First-principles data

a-InGaZnO₄ (cooling rate 270 K/ps), O atom (bonded to 1 In and 3 Ga at 1.93 to 2.44 Å), pristine, quenched model 4 | HSE06 on r²SCAN geometries (remark: such values missed their lab check; a learned potential made the glass) | C_Q(¹⁷O) -3.56 MHz